Simulation summary

| compound | space group | system | functional | remark | result |
|---|---|---|---|---|---|
| Cd3Zn2S5 | C2 | - | DFT-HSE06 | - | calculated band gap 2.52 eV |
| Rb2PtI4 | P4/mmm | - | DFT-HSE06 | - | calculated least direct gap 2.37 eV |
| K5GdO4 | Pmmn | - | DFT-r2SCAN | - | density 3.10 g/cm³; energy above competing phases 19 meV/atom; cohesive energy 3.81 eV/atom |
| +2% strained Pt(111) at 100 Pa and 50 °C | - | - | RPBE | counted from water less hydrogen | energy of adsorbed O 1.34 eV |
| Gd2O2Se | P-3m1 | face: (0 0 1) | a learned potential, on slabs that it relaxed and DFT didn't | - | mean surface energy of the equilibrium shape, from slabs that a learned potential relaxed and DFT didn't 0.86 J/m²; share of the equilibrium shape on its main form of face, from slabs that a learned potential relaxed and DFT didn't 92 %; flatness of the equilibrium shape, from slabs that a learned potential relaxed and DFT didn't 1; elongation of the equilibrium shape, from slabs that a learned potential relaxed and DFT didn't 1.23; sphericity of the equilibrium shape, from slabs that a learned potential relaxed and DFT didn't 0.83; share of the equilibrium shape on {001}, from slabs that a learned potential relaxed and DFT didn't 8 % |
| GaSbO4 | I41md | - | r2SCAN+rVV10 | - | energy of formation -1.87 eV per atom |
| Na2ErCl4F | Immm | - | DFT-r2SCAN | - | volume 27.7 Å³ per atom |
| Rb2NaVO4 | P21/m | - | DFT-r2SCAN | - | density 3.65 g/cm³; energy above competing phases -26 meV/atom; cohesive energy 4.70 eV/atom |
| Mg–P center in GaN | - | - | VASP (PBE) | - | level above the valence edge 0.5885 eV; DLTS peak temperature 284 K; luminescence energy 2.51 eV; radiative electron capture coefficient 1.40 10⁻¹³ cm³/s |
| EuSiF | R-3m | - | DFT-r2SCAN | the magnetic order is undecided | net moment 0.00 μB per atom |
| GaIn3As3P (strain: +0.5%) | - | - | DFT-PBEsol | - | energy above the binaries 33.9 meV per atom |
| CuScS2(01-12) surface | P3m1 | - | HSE06, with the vacuum from r2SCAN+rVV10 | - | ionisation energy by HSE06 5.53 eV; electron affinity by HSE06 at the most stable face 3.67 eV |
| LiThSnSb | P4/nmm | - | r2SCAN+rVV10 | - | calculated band gap 0.00 eV |
| NbIO6 | P312 | - | r2SCAN+rVV10 | - | density 4.49 g/cm³; energy above competing phases 194 meV/atom; cohesive energy 4.39 eV/atom |
| In2O3 | Pbcn | - | DFT-r2SCAN | - | net moment 0.00 μB per atom |
| Hf2Te | I4/mmm | (112) surface, another cut | r2SCAN+rVV10 | - | surface energy 1.62 J/m² |